Simulation summary

DD-r2SCAN run on wurtzite zinc oxide (space group P63mc, hexagonal), vacant zinc site neighboring silver at the zinc position, energetically preferred configuration in each charge state (remark: not checked against measurements) finished: relaxation volume (charge -2, Fermi level at the valence band top) = 5.3 Å³, relaxation volume (charge -2, Fermi level at the conduction band bottom) = 0.3 Å³, slope of the formation energy with tensile biaxial strain in the (001) plane (charge -2, Fermi level at the valence band top) = -65 meV/%, slope of the formation energy with tensile strain under uniaxial stress along [100] (charge -2, Fermi level at the valence band top, minimum over orientations) = -23 meV/%, slope of the formation energy with tensile strain under uniaxial stress along [100] (charge -2, Fermi level at the valence band top, maximum over orientations) = -15 meV/%
r2SCAN run on pentatitanium trisilicide (space group P63/mcm, hexagonal), one added atom of titanium, in a Si site, the original Si pushed off it finished: relaxation volume (192-site supercell) = 18.1 Å³, distance from the defect atom to the nearest Ti atom = 2.66 Å